{"formula": "BaCa", "sg": "Fd-3m, cubic", "xc": "WC", "remark": "doubtful", "density of states within about 0.2 eV of the Fermi energy [states/eV per atom]": 1.460, "⟨vF⟩ [10⁵ m/s]": 1.827}
{"formula": "FeNi2Te4", "sg": "C2/m, monoclinic", "case": "P = 7.5 GPa", "xc": "N12", "remark": "doubtful: the average over energy may be far from the value at the Fermi level itself, and can even change the other way", "density of states within about 0.2 eV of the Fermi energy [states/eV per atom]": 0.721}
{"formula": "Hf2IrRh", "sg": "Fm-3m, cubic", "xc": "r²SCAN", "density of states within about 0.2 eV of the Fermi energy [states/eV per atom]": 0.783, "⟨vF⟩ [10⁵ m/s]": 5.221, "unscreened plasma energy averaged over polarisation directions [eV]": 6.253, "product of resistivity and electron mean free path, averaged over directions [10⁻¹⁶ Ω m²]": 7.389}
{"formula": "PbGe2Si2", "sg": "R3m, rhombohedral", "case": "same cell size and shape as SnGe2Si2", "xc": "r²SCAN+rVV10", "density of states within about 0.2 eV of the Fermi energy [states/eV per atom]": 0.052}
{"formula": "HgNi", "sg": "Pm-3m, cubic", "xc": "r²SCAN", "density of states within about 0.2 eV of the Fermi energy [states/eV per atom]": 0.594, "⟨vF⟩ [10⁵ m/s]": 5.666}
{"formula": "L12 Pt3Ag", "case": "under uniaxial strain of +1.6% in the [001] direction, other dimensions fixed", "xc": "HSE", "remark": "doubtful", "density of states within about 0.2 eV of the Fermi energy [states/eV per atom]": 0.652}
{"formula": "Nb4Ta3Mo2", "sg": "P-3m1, trigonal", "xc": "HISS+SOC", "density of states within about 0.2 eV of the Fermi energy [states/eV per atom]": 0.910}
{"formula": "Cu3PSe4", "sg": "P-43m, cubic", "xc": "HSE", "density of states within about 0.2 eV of the Fermi energy [states/eV per atom]": 0.128}
{"formula": "Mn2AlGe", "sg": "I4mm, tetragonal", "case": "same cell size and shape as Mn2GaGe", "xc": "r²SCAN+rVV10", "remark": "doubtful: the cells may be in different spin or electronic states, so their differences needn't come from the stated change", "density of states within about 0.2 eV of the Fermi energy [states/eV per atom]": 0.712, "⟨vF⟩ [10⁵ m/s]": 1.785}
{"formula": "La2SbAs", "sg": "R-3m, rhombohedral", "xc": "HSE", "density of states within about 0.2 eV of the Fermi energy [states/eV per atom]": 0.077}
{"formula": "LaHg3Al", "sg": "I4mm, tetragonal", "case": "(001) biaxial strain, ε = -1%", "xc": "WC", "density of states within about 0.2 eV of the Fermi energy [states/eV per atom]": 0.433}
{"formula": "CaPdAlSi2", "sg": "I-4m2, tetragonal", "xc": "DFT-LDA", "density of states within about 0.2 eV of the Fermi energy [states/eV per atom]": 0.216}
{"formula": "Mg6In2C", "sg": "P4/mmm, tetragonal", "xc": "PBEsol+SOC", "remark": "doubtful: the average over energy may be far from the value at the Fermi level itself, and can even change the other way", "density of states within about 0.2 eV of the Fermi energy [states/eV per atom]": 0.366}
{"formula": "anti-NiAs-type NbN", "case": "-0.8% [0001] uniaxial strain", "xc": "LDA (VWN)", "density of states within about 0.2 eV of the Fermi energy [states/eV per atom]": 0.212, "⟨vF⟩ [10⁵ m/s]": 4.604}
{"formula": "WTi3C4", "sg": "P-6m2, hexagonal", "xc": "r²SCAN", "density of states within about 0.2 eV of the Fermi energy [states/eV per atom]": 0.802}
{"formula": "TiCo3Zn2", "sg": "P4/mmm", "xc": "r²SCAN", "density of states within about 0.2 eV of the Fermi energy [states/eV per atom]": 0.531, "Hill shear modulus [GPa]": 94.26, "E_Hill [GPa]": 242.6, "elastic stiffness c11 [GPa]": 278.9, "elastic stiffness c12 [GPa]": 158.1, "elastic stiffness c13 [GPa]": 138.1}
{"formula": "Mo2N", "sg": "P-31m, trigonal", "case": "same cell size and shape as Ta2N", "xc": "DFT-LDA", "density of states within about 0.2 eV of the Fermi energy [states/eV per atom]": 0.667}
{"formula": "TiTaRu2", "sg": "Cmcm, orthorhombic", "xc": "OFR2", "remark": "doubtful: the average over energy may be far from the value at the Fermi level itself, and can even change the other way", "density of states within about 0.2 eV of the Fermi energy [states/eV per atom]": 1.023}
{"formula": "AuAg2Zn", "sg": "P4/mmm, tetragonal", "xc": "GGA-PBEsol", "density of states within about 0.2 eV of the Fermi energy [states/eV per atom]": 0.284, "⟨vF⟩ [10⁵ m/s]": 10.73, "Hill shear modulus [GPa]": 32.85, "E_Hill [GPa]": 90.93, "elastic stiffness c11 [GPa]": 152.9, "elastic stiffness c12 [GPa]": 121.8}
{"formula": "PtPdSi", "sg": "P4/nmm, tetragonal", "xc": "r²SCAN+rVV10", "density of states within about 0.2 eV of the Fermi energy [states/eV per atom]": 0.125}
{"formula": "ScNbMoGa", "sg": "P4mm, tetragonal", "case": "+1% (110) biaxial strain, out-of-plane dimension fixed", "xc": "r²SCAN-L", "density of states within about 0.2 eV of the Fermi energy [states/eV per atom]": 0.712, "⟨vF⟩ [10⁵ m/s]": 3.101, "strain energy per atom [meV per atom]": 2.850, "average of the two in-plane principal stresses (tension taken as positive) [GPa]": 2.628}
{"formula": "WTa3C4", "sg": "Amm2, orthorhombic", "xc": "r²SCAN+SOC", "density of states within about 0.2 eV of the Fermi energy [states/eV per atom]": 0.434}
{"formula": "AsSeO", "sg": "I4/mmm", "xc": "r²SCAN", "density of states within about 0.2 eV of the Fermi energy [states/eV per atom]": 0.086}
{"formula": "W3Al5", "sg": "Pmmm, orthorhombic", "xc": "TM", "density of states within about 0.2 eV of the Fermi energy [states/eV per atom]": 0.493}